First-principles data

r2SCAN meta-GGA run on tetragonal BaPd2AsSb in I4/mmm, no. 139, +2.25% shear strain between [001] and [110] finished: mean distance to the nearest neighbour = 2.801 Å, shortest distance from Sb to its first shell of neighbours = 2.751 Å, longest distance from Sb to its first shell of neighbours = 2.986 Å